- amorphous InGaZnO4 of low density (5.53 g/cm³), In atom (bonded to 6 O; 2.85 Å from the defect) at an O vacancy holding two H (charge 0; as two H on metals; the missing O was bonded to 2 In, 1 Ga and 1 Zn; nearest metals Ga at 1.7 Å, Zn at 2.1 Å, In at 2.5 Å, In at 2.8 Å and Ga at 2.9 Å): LAK on r2SCAN geometries (remark: such values missed their lab check, which had only other elements; a learned potential made the glass) ¹¹⁵In C_Q 149 MHz